Crystal, System, Functional, Shortest bond length Zn-C [Å], Longest bond length Zn-C [Å], Bond length Zn-N (to the surface) [Å], Height above the adsorbate-free surface's top heavy atom [Å]
"Si₃N₄(101̄0) (β phase, NH₂: 4.5 nm⁻², NH: 4.5 nm⁻²)", "Zn atom (bonded to 2 C, and to N of the surface) of intact adsorbed ZnEt2, adsorbate coverage of 0.76 per nm²", r²SCAN+rVV10, 1.98, 1.99, 2.16, 0.7